DFT results

Calculations on La4BiSbSe2 (P2/m) with r²SCAN+rVV10 yield a nearest-neighbour bond length d(La–Se) of 3.10 angstrom, a nearest-neighbour bond length d(La–Sb) of 3.21 angstrom and a nearest-neighbour bond length d(La–Bi) of 3.23 angstrom. With r2SCAN meta-GGA, we obtain for Y2PtSn4 (Amm2) a nearest-neighbour bond length d(Pt–Sn) of 2.57 angstrom, a Sn–Sn nearest-neighbor distance of 2.85 angstrom, a nearest-neighbour bond length d(Y–Sn) of 3.18 angstrom and a nearest-neighbour bond length d(Y–Pt) of 3.29 angstrom. Calculations on Ca2Cu3Ga5 (P-4m2) with r2SCAN meta-GGA yield a nearest-neighbour bond length d(Cu–Ga) of 2.36 angstrom, a Cu–Cu nearest-neighbor distance of 2.40 angstrom, a Ga–Ga nearest-neighbor distance of 2.63 angstrom and a nearest-neighbour bond length d(Ca–Cu) of 3.19 angstrom. Calculations on ZnB2O4 (C2/c) with r2SCAN meta-GGA yield a nearest-neighbour bond length d(B–O) of 1.44 angstrom and a nearest-neighbour bond length d(Zn–O) of 2.01 angstrom. Calculations on Ta4FeZn (P4/mcc) with r2SCAN meta-GGA yield a Fe–Fe nearest-neighbor distance of 2.48 angstrom, a Zn–Zn nearest-neighbor distance of 2.48 angstrom and a nearest-neighbour bond length d(Ta–Fe) of 2.60 angstrom. Calculations on Pt2Te4Cl (R-3m) with r²SCAN+rVV10 yield a nearest-neighbour bond length d(Pt–Te) of 2.68 angstrom and a nearest-neighbour bond length d(Te–Cl) of 3.19 angstrom. With r²SCAN+rVV10, we obtain for Pb2As3O6Cl (Pnma) a nearest-neighbour bond length d(As–O) of 1.74 angstrom, a nearest-neighbour bond length d(Pb–O) of 2.31 angstrom and a nearest-neighbour bond length d(Pb–Cl) of 3.07 angstrom. Calculations on MnRhSn (P63/mmc) with r2SCAN meta-GGA yield a nearest-neighbour bond length d(Rh–Sn) of 2.61 angstrom and a Mn–Mn nearest-neighbor distance of 2.81 angstrom.